Calculated properties

formula & space group & system & expt. & theory & calculated band gap [eV] \\
\hline
ordered Cu2MgSi0.5Ge0.5Se4 & Amm2 & - & - & r²SCAN & 0.67 \\
Ba2PtSi & Amm2 & - & - & HSE06 & 0.00 \\
SrGaTaO5 & C2/c & - & - & HSE06 & 5.22 \\
TaMoW2B2 & Cmmm & - & - & BEEF-vdW & 0.00 \\
BeZn3Se4 & R3m & (11-20)-oriented surface, t_film = 9.7 Å & - & HSE06 & 3.10 \\
Sc4GeS3 & I4/mmm & - & - & SOGGA & 0.00 \\
Cu4Al & P-3m1 & (0001)-oriented surface, t_film = 20.3 Å & - & HSE06 & 0.00 \\
Bi4Sb2Se4Te5 & Cm & sheet, 1 layer & - & rVV10 & 0.62 \\
Pt7Ag5 & P2/m & (100)-oriented surface, t_film = 11.9 Å & - & HSE12s & 0.00 \\
alpha-OsP4 & P21/c & (010)-oriented surface, t_film = 4.7 Å & bulk OsP4 (r, CdP4 type, P21/c): band gap = 0.4 eV (powder, 300 to 500 K, thermal gap, twice the resistivity activation energy, resistivity vs temperature) & r²SCAN & 0.38 \\
Nb2CoRuAl & C2/c & - & - & HLE17 & 0.00 \\
ordered Sn0.5Ge0.5 & P63mc & (10-10)-oriented surface, H-terminated 15.0 Å slab & - & HSE06 & 0.74 \\